First-principles data

N12 predicts that NiPtPd4Ge3 [P1, triclinic] has a density of states within about 0.4 eV of the Fermi level of 0.270 states/eV per atom.

BLYP gives the (10-10) MgSr5 surface [P-62m, hexagonal] (film 6.1 angstroms in thickness) a surface energy of 0.43 J/m2.

TPSS gives the (1 1 0) SnPb3Se3Te surface [P4mm, tetragonal] (film 15.7 angstroms in thickness) an ionization energy of 4.09 eV.

EAM (force field) predicts that Fe4Pd4Ni [I4/mmm] has an elastic constant C44 of 81.71 GPa, a Poisson's ratio (Hill average) of 0.365, a longitudinal speed of sound in a polycrystal of 4.867 km/s, a transverse speed of sound in a polycrystal of 2.244 km/s and an elastic Debye temperature of 319.3 K.

HISS gives SrRh2O6 [P-31m] a density of states within about 0.4 eV of the Fermi level of 0.187 states/eV per atom, a spin polarisation near the Fermi level of -100 % and a largest spin moment on one atom of 0.908 μB.

r2SCAN+rVV10 gives copper substituting for cobalt (Cu_Co) in HfCoF6 [Fm-3m, cubic] (1 of 4 replaced) a net spin moment of the cell of 10 μB and a largest spin moment on one atom of 2.764 μB.

DFT (PBEsol) predicts that the (0 0 1) CrUO4 surface [P21/c, monoclinic] (film 10.7 angstroms in thickness) has a net magnetic moment of 0.67 μB/atom.

optB88-vdW predicts that Pb substituting for Ge in Fe6GaGe [P4/mmm] (1 in 4) (remark: doubtful: it includes the strain energy of another functional's geometry) has a substitution energy of 2.25 eV.